DFT-PBEsol run on MnCrPSb (space group P3m1), at the lattice parameters of CrMnPAs finished: mean nearest-neighbour (NN) spacing = 2.337 angstrom, average Sb-site bond length (6 nearest neighbors) = 2.496 angstrom
DFT-PBE run on InSc2Y2N5 (space group I4/mmm), +1% equibiaxial strain in (001), other strain components zero finished: mean nearest-neighbour (NN) spacing = 2.284 angstrom, minimum first-shell coordination distance d_min of In = 2.390 angstrom, maximum first-shell In–neighbour separation r_max = 2.514 angstrom